DFT results

Compound & Space group & Method & ρ_calc [g/cm³] & Energy above the convex hull of competing phases [meV atom⁻¹] & E_coh [eV per atom] & Total density of states (TDOS) at E_F [per eV per atom] \\
\hline
triclinic N5Ti4Y & P1, #1 & r2SCAN meta-GGA & 5.29 & 78 & 6.55 & 0.31 \\